Calculated properties

Calculations on the AbbA CaB stacking configuration of the parallel ZrS2-on-GaSe bilayer (bottom-up stacking notation, uppercase anions, strained into a commensurate 1×1 cell) with rev-vdW-DF2 (remark: not checked against measurements; sensitive to the choice of valence shells) yield a stacking energy relative to AbbA BcA of 14.96 meV per unit cell and an interlayer distance between facing atomic planes of 3.143 Å.

With DFT (LDA), we obtain for the AbbA CaB stacking configuration of the parallel SnSe2-on-GaSe bilayer (bottom-up stacking notation, uppercase anions, strained into a commensurate 1×1 cell) (remark: not checked against measurements) a stacking energy relative to AbbA BcA of 8.72 meV per unit cell, an interlayer distance between facing atomic planes of 2.992 Å, an electrostatic potential of the top vacuum region relative to the bottom one of -15.5 mV, a rigid-layer shear (C) mode frequency of 14.7 1/cm and an out-of-plane rigid-layer mode frequency of 25.2 1/cm.